formula & space group & system & method & remark & result & observed \\
\hline
BeAg₂Cl₄ & I4̄2m & - & PBEsol & - & average high-frequency dielectric constant 3.305; mean long-wavelength refractive index 1.818; refractive index difference ne − no -0.025 & - \\
MgScCo₄B₄ & P4/mmm & - & LDA & - & average DOS within approximately ±0.4 eV of the Fermi level 0.418 states/eV per atom & - \\
ZnReF₆ & R3̄ & (112̄0) surface, 12.9 Å slab & PBEsol & - & surface formation energy 0.66 J/m² & - \\
Ca3PtZn8 & R-3m & - & HISS & - & average DOS within approximately ±0.4 eV of the Fermi level 0.333 states/eV per atom & - \\
Pd₄NiCuSn₂ & Pmmm & point defect Pt_Pd (site 1 of 3), 25% Pt substitution & HSE06 & - & average DOS within approximately ±0.4 eV of the Fermi level 0.279 states/eV per atom & - \\
Sc₂Pt₄AlSi & Amm2 & - & PET-OMat-S (machine-learned potential) & - & formation enthalpy -1.14 eV/atom & - \\
YSc₂AlInN₅ & C2/m & - & r²SCAN & - & orientationally averaged effective hole mass (harmonic average) 0.734 m0; energy relative to the composition-weighted average of YSc₂In₂N₅ and YSc₂Al₂N₅ in their C2/m forms 14.44 meV/atom & - \\
Nb₆SnS₈ & P3̄ & point defect I_S (6-fold site), 1 in every 16 substituted & r²SCAN & - & average DOS within approximately ±0.4 eV of the Fermi level 0.266 states/eV per atom & - \\
anti-CdCl2-type Cs2O & R-3m & (11-20) surface, 10.3 Å film & PBE0@PBE & - & theoretical band gap 2.75 eV & bulk Cs2O (R-3m): band gap = 2.0 eV \\
CaCoMnGe₂ & I4̄m2 & (100) surface, 7.9 Å slab & r²SCAN & - & theoretical band gap 0.00 eV & - \\
L12 Fe₃Pt & - & vanadium dopant on a Pt site, 1 in every 8 substituted & PBEsol & doubtful & energy of substitution 0.23 eV & - \\
HfTi₂Si₂ & P4/mbm & (100) surface, 3.4 Å slab & MACE-MPA-0 (machine-learned potential) & - & surface formation energy 2.24 J/m² & - \\
Mg₂Sc₃Pd₄ & - & slab cut parallel to the (0001) plane, ~9 Å thick, indexed on the ordered crystal's axes, outermost Sc replaced by Zr & PBEsol & - & average DOS within approximately ±0.2 eV of the Fermi level 0.938 states/eV per atom & - \\
Al₃GaSe₂S₂ & Cm & - & SCAN+rVV10 & - & orientationally averaged effective hole mass (harmonic average) 0.485 m0 & - \\
BaMgPF & P4/nmm & (100) surface, 8.6 Å film & HSE06 & - & electron affinity 2.07 eV & - \\
beta-tungsten(VI) oxide & Pbcn & point defect Hf_W, 1 in every 8 substituted & PBEsol & doubtful: the moment doesn't fit the electron count, so bands are partly filled on this k-mesh & theoretical width of the largest electronic gap close to EF 1.659 eV; theoretical highest occupied to lowest unoccupied eigenvalue gap 0.000 eV & undoped WO3 (γ, monoclinic I): band gap = 2.6 eV (298 K) \\